We ran DFT (r2SCAN) on ZrPd₂In intermetallic (P6₃/mmc) and found that its density of states within about 0.2 eV of the Fermi level is 0.591 states/eV per atom. We ran HSE06+D3(BJ) on Hf₂TiSe₃S₃ (P1) and found that its volume is 21.5 Å³/atom. We ran DFT (r2SCAN) on the indium zirconium telluride InZrTe (P4/nmm) and found that its formation energy is -0.39 eV/atom. When CdBe₃S₃Se (Pmm2) is calculated with DFT (r2SCAN), the lowest optical phonon at the zone centre (negative if imaginary) is 68.20 cm⁻¹, the mean electronic relative permittivity is 5.341 and the long-wavelength refractive index (mean over directions) is 2.311. When the calcium strontium niobium oxide Ca₃SrNb₂O₉ (P3̄m1) is calculated with hybrid DFT (HSE06), the calculated band gap is 4.49 eV. When tetragonal MoB (+2.25% [110]/[001] shear strain) is calculated with hybrid DFT (HSE06), the calculated band gap is 0.00 eV. Measurements on unstrained MoB (α, I41/amd) find a band gap of 0 eV (metallic, no gap). When the scandium titanium tantalum oxide ScTi₂TaO₈ (I4̄m2) is calculated with DFT (r2SCAN), the volume is 11.7 Å³/atom. When CsMgZn3As3 (Pmm2) is calculated with hybrid DFT (HSE06), the formation energy is -0.50 eV/atom.